1. monoclinic aluminium tantalate (C2/m, #12), (001) face: band alignment (HSE06, as a correction to r2SCAN) limiting barrier from cubic SiC by HSE06 at the most stable face 1.72 eV